{"compound": "Ba2Bi2O2Se3", "space_group": "C2/m, No. 12", "system": "at 300 K", "method": "r2SCAN+rVV10", "v_median of heat carriers along the axis of largest κ [km s⁻¹]": 1.3, "median heat-carrier lifetime in the most thermally conductive direction [ps]": 5.0}
{"compound": "ZnRuTeO6", "space_group": "P42nm", "system": "at 600 K", "method": "r2SCAN meta-GGA", "median mean free path of heat-carrying phonons [nm]": 28, "median group velocity vg of the heat carriers [km s⁻¹]": 3.7, "median lifetime of heat-carrying phonons [ps]": 6.3}
{"compound": "Sb8Se3", "space_group": "R-3m, No. 166", "method": "r2SCAN+rVV10", "Sb–Se nearest-neighbor distance [Å]": 2.84, "smallest antimony–antimony separation d_min [Å]": 2.88}
{"compound": "RbMn2Cl5", "space_group": "Cmcm, No. 63", "method": "r2SCAN+U+rVV10", "r.m.s. amplitude of vibration of rubidium parallel to the a axis at 298 K [Å]": 0.123, "root-mean-square displacement of rubidium atoms along b at 298 K [Å]": 0.180, "Rb c-axis RMS displacement at 298 K [Å]": 0.149, "r.m.s. amplitude of vibration of manganese parallel to the a axis at 298 K [Å]": 0.137, "root-mean-square displacement of manganese atoms along b at 298 K [Å]": 0.121, "Mn c-axis RMS displacement at 298 K [Å]": 0.117}